{"formula": "Sn₂Ge₂Se₂STe", "sg": "No. 6", "xc": "LDA", "remark": "doubtful: it includes the strain energy of another functional's geometry", "enthalpy of mixing ΔH_mix from the Pm end members Sn₂Ge₂Se₃Te and Sn₂Ge₂S₃Te [meV/atom]": 4.906}